Compound, System, Method, Remark, Energy change of reaction from isolated reactants to adsorbed products [eV]
"Si(100)-(2×1), with one NH2 and one H on each dimer, and every NH2 on the same side of the row", "reaction Si-H* + Hf(MeCp)2Me(OMe) → Si-Hf(MeCp)2(OMe)* + CH4 (Hf(MeCp)2Me(OMe) = methoxo(methyl)bis(methylcyclopentadienyl)hafnium), 1.18 nm² cell", optB88-vdW//r2SCAN+rVV10, not checked against measurements; the gaseous product is hardly bound there, -0.37
bare W2N(001) isostructural with tetragonal β-Mo2N, "reaction Hf(NMe2)4 → Hf(NMe2)3* + NMe2* (Hf(NMe2)4 = tetrakis(dimethylamido)hafnium), supercell area of 1.46 nm²", RPBE//r2SCAN+rVV10, not checked against measurements; its electronic state is in doubt; the slab has a lower form, -0.39